DFT results

crystal  symmetry  theory  density of states within about 0.4 eV of the Fermi level [states/eV per atom]
Pd5Ni2Si2Ge2  P3m1  DFT (PBEsol)  0.384